Computed values

(110) surface of GaAs, initially bare, with 1.5 chlorine atoms added per square nanometer, recoil ejection of AsCl from the surface, outward momentum normal to the surface imparted to the entire AsCl moiety, attached via 3 As–Ga bonds with its As lying 1.99 Å beneath the topmost atom, 1.35 nm² simulation cell, 0 K / r2SCAN meta-GGA (remark: not checked against measurements) / frozen-geometry removal energy E_rem of neutral AsCl: 4.62 eV
clean Mo(110) surface, band of the antisymmetric Mo-N stretch of N bonded to C and three Mo (the higher in wavenumber of 2 such; one mode per cell) at the reacting site after the step NMe2* → NMe* + CH3* (earlier: NMe2 is adsorbed alone), A_cell = 1.1 nm² / r2SCAN+rVV10 (remark: such values missed their lab check in r2SCAN+rVV10; the product may have lower forms) / harmonic frequency: 411 cm⁻¹ / harmonic frequency with H replaced by D: 398 cm⁻¹